When the (010) surface of Mg2Zn3Te5 (R3m) (8.7 Å film) is calculated with PBE+U, the calculated VBM–CBM gap is 2.4 eV.

When MgCd4S4Te (I-4m2) is calculated with PBE, the Hill-averaged shear modulus G_H is 16.47 GPa, the Young's modulus E in the Hill approximation is 44.48 GPa, the C11 is 79.14 GPa, the C12 is 29.55 GPa and the C13 is 42.85 GPa.

We ran PBEsol on a neutral As vacancy (site 4 of 6) in GaAlAs2 (P3m1) (48-atom cell) and found that its average outward displacement of the defect's nearest neighbors is -0.235 Å and its displacement d_max of the most displaced host atom is 0.631 Å.

When the (11-20) surface of CaBe2As2 (P-3m1) (5.8 Å film) is calculated with HSE06@PBE, the calculated VBM–CBM gap is 1.4 eV.

We ran PBE on Tl2ZnI2Cl2 (P21, #4) and found that its ρ_calc is 5.066 g/cc, its mean nearest-neighbor separation is 2.659 Å, its lattice parameter a is 7.295 Å, its b-axis length is 8.033 Å, its c-axis length is 9.533 Å and its conventional unit cell angle β is 110.4 deg.

We ran PBE0@PBE on the monoclinic HfO2 (010) surface (P21/c, #14) (10.3 Å slab) and found that its ionization energy is 5.2 eV.

When the MnP-type NiSi (001) surface (8.3 Å slab) is calculated with PBEsol, the mean nearest-neighbor separation is 2.258 Å, the slab thickness between the outermost nuclei is 6.980 Å and the shortest interatomic distance is 2.229 Å.

We ran GFN1-xTB (tight binding) on a neutral silicon-on-germanium antisite defect (Si_Ge) (site 2 of 2) in Si2CGe (P3m1, #156) (cell size N_atoms = 32) and found that its average DOS within approximately ±0.4 eV of the Fermi level is 0.069 states/eV per atom.

When HfGeSi2O8 (I-4m2, #119) is calculated with PBEsol, the heat of formation is -2.5 eV atom⁻¹.

When the KO3Cl (100) surface (Pnma, #62) (13.8 Å slab) is calculated with PBE, the ionization energy is 6.5 eV.

When MgSnZn8O10 (P-4) is calculated with PBEsol, the ρ_calc is 5.523 g/cc, the mean nearest-neighbor separation is 1.993 Å, the lattice parameter a is 7.304 Å, the c-axis length is 4.656 Å, the average distance d_avg from Mg to the 4 nearest atoms is 1.982 Å and the average distance d_avg from Sn to the 4 nearest atoms is 2.214 Å.

We ran vdW-DF on the HfZr4N5 (010) surface (Immm, #71) (6.8 Å slab) (remark: doubtful: it includes the strain energy of another functional's geometry) and found that its E_surf is 1.4 J/m^2.